DFT results

[hybrid DFT (HSE06)] tetragonal Au4Cu(100) surface in I4/m, d_slab = 12.8 Å (remark: doubtful: it includes the strain energy of another functional's geometry): surface energy = 1.16 J/m2 [expt.: Cu0.2Au0.8 (alloy): mean surface energy 1.14 J/m² (1123 K)]
[hybrid DFT (HSE06)] Heusler NbCo2Al in Fm-3m, (110) surface, 4.2 Å film (remark: doubtful: it includes the strain energy of another functional's geometry): surface energy = 2.63 J/m2
[DFT (r2SCAN)] orthorhombic CaZnAl(100) surface in Imm2, d_slab = 6.8 Å: surface energy = 1.08 J/m2
[DFT (PBEsol)] orthorhombic Rh2Sn(001) surface in Pnma, d_slab = 16.0 Å: surface energy = 1.79 J/m2
[hybrid DFT (HSE06)] orthorhombic CdTe(100) surface in Pbca, d_slab = 7.8 Å: surface energy = 0.11 J/m2
[DFT-LDA] tetragonal BaPd2GaSb(100) surface in P4/nmm, d_slab = 6.9 Å (remark: doubtful: it includes the strain energy of another functional's geometry): surface energy = 1.07 J/m2
[MS0] monoclinic Tl3SeF(010) surface in P21/m, d_slab = 8.4 Å (remark: doubtful: it includes the strain energy of another functional's geometry): surface energy = 0.14 J/m2
[DFT (PBEsol)] monoclinic CsCl2(010) surface in C2/m, d_slab = 7.1 Å: surface energy = 0.27 J/m2
[DFT (PBEsol)] FeF2 in C2/m, (110) surface, 3.7 Å film (remark: not the ground state): surface energy = 0.32 J/m2
[hybrid DFT (HSE06)] hexagonal NbAuAl(11-20) surface in P-6m2, d_slab = 6.6 Å (remark: doubtful: it includes the strain energy of another functional's geometry): surface energy = 1.86 J/m2
[DFT (r2SCAN)] monoclinic Ti8C2N3(110) surface in C2/m, d_slab = 10.2 Å: surface energy = 2.57 J/m2
[DFT (PBEsol)] D019 Fe3Ge(10-11) surface, d_slab = 9.0 Å: surface energy = 2.34 J/m2
[hybrid DFT (HSE06)] trigonal Rb2NaIrBr6(10-10) surface in P-3m1, d_slab = 12.7 Å: surface energy = 0.08 J/m2
[r²SCAN+rVV10] NiCu4 in I4/m, (110) surface, 11.9 Å film: surface energy = 2.30 J/m2
[DFT (PBEsol)] trigonal CoNi2Cu2(0001) surface in P-3m1, d_slab = 10.2 Å: surface energy = 1.64 J/m2
[r²SCAN+SOC] orthorhombic Sn2Si3C4Ge(010) surface in Imm2, d_slab = 6.9 Å (remark: doubtful: it includes the strain energy of another functional's geometry): surface energy = 1.32 J/m2
[DFT (PBEsol)] trigonal Mg6PtAg2(10-10) surface in P-3m1, d_slab = 4.1 Å: surface energy = 1.02 J/m2
[DFT (r2SCAN)] tetragonal Ti2Au(001) surface in I4/mmm, d_slab = 5.6 Å: surface energy = 2.94 J/m2
[hybrid DFT (HSE06)] Ag2GeTe3 in Cmc21, (010) surface, 3.8 Å film: surface energy = 0.16 J/m2
[DFT-LDA] monoclinic IrCu(100) surface in C2/m, d_slab = 10.7 Å (remark: doubtful: it includes the strain energy of another functional's geometry): surface energy = 2.63 J/m2
[PBEsol+D3] chalcopyrite CuGaSe2(110) surface, d_slab = 5.9 Å: surface energy = 0.67 J/m2
[SevenNet-l3i5 (machine-learned potential)] tetragonal TiMnRh2(110) surface in P4/mmm, d_slab = 8.7 Å: surface energy = 1.49 J/m2
[DFT (r2SCAN)] Bi2Pd in Fm-3m, (110) surface, 7.2 Å film: surface energy = 0.50 J/m2
[DFT (PBEsol)] CaPtGe in P-62m, (10-10) surface, 12.1 Å film: surface energy = 1.08 J/m2
[hybrid DFT (HSE06)] tetragonal Na2TlPS4(100) surface in I-42m, d_slab = 7.0 Å: surface energy = 0.24 J/m2
[SOGGA] rhombohedral Cd3HgZnS5(11-20) surface in R3m, d_slab = 6.1 Å (remark: doubtful: it includes the strain energy of another functional's geometry): surface energy = 0.40 J/m2
[r²SCAN+SOC] Ta2WMo6 in C2/m, (100) surface, 12.2 Å film (remark: doubtful: it includes the strain energy of another functional's geometry): surface energy = 3.29 J/m2
[HSEsol] trigonal BaLaNi2As2(11-20) surface in P-3m1, d_slab = 6.2 Å (remark: doubtful: it includes the strain energy of another functional's geometry): surface energy = 1.19 J/m2
[DFT-LDA] Mg2YCu2Ge2 in R-3m, (11-20) surface, 6.3 Å film (remark: doubtful: it includes the strain energy of another functional's geometry): surface energy = 1.31 J/m2
[HSEsol+SOC] orthorhombic Cd2Zn3S3Se2(100) surface in Imm2, d_slab = 4.0 Å (remark: doubtful: it includes the strain energy of another functional's geometry): surface energy = 0.36 J/m2
[r²SCAN+rVV10] cubic Ti2CrIr(110) surface in Fm-3m, d_slab = 6.4 Å (remark: doubtful: it includes the strain energy of another functional's geometry): surface energy = 2.54 J/m2
[HSEsol] trigonal FeCo3Ni8(10-10) surface in P-31m, d_slab = 7.4 Å (remark: doubtful: it includes the strain energy of another functional's geometry): surface energy = 2.10 J/m2